{"formula": "tetragonal (P42/nmc) HfO2 with Te on 3.12% of the cation sites", "case": "stress-free, one quasi-random Hf31TeO64 cell", "xc": "DFT-PBEsol", "remark": "not checked against measurements; the tetragonal cell is distorted, and is tetragonal only on average; the cell is held, and may deform if free", "mean optical dielectric constant": 5.24}
{"formula": "La,Ge-codoped m-ZrO2 (P21/c), 6.25% La and 3.12% Ge per cation site, compensating V_O on 1.56% of O sites", "case": "stress-free, one quasi-random Zr29La2GeO63 cell", "xc": "DFT-HSE06", "remark": "not checked against measurements", "mean optical dielectric constant": 4.43}
{"formula": "monoclinic (P21/c) ZrO2 with Fe on 18.8% of the cation sites and compensating vacancies on 4.69% of the O sites", "case": "stress-free, one quasi-random Zr26Fe6O61 cell", "xc": "DFT-r2SCAN", "remark": "not checked against measurements; an electronic state is unsure", "mean optical dielectric constant": 5.03}
{"formula": "tetragonal (P42/nmc) Hf0.5Zr0.5O2 with Y on 12.5% of the cation sites and compensating vacancies on 3.12% of the O sites", "case": "clamped to the polar phase's (111) plane at 0% biaxial strain, in its own lowest orientation, one quasi-random Hf14Zr14Y4O62 cell", "xc": "DFT (LDA)", "remark": "not checked against measurements; the tetragonal cell is distorted, and is tetragonal only on average", "mean optical dielectric constant": 5.20}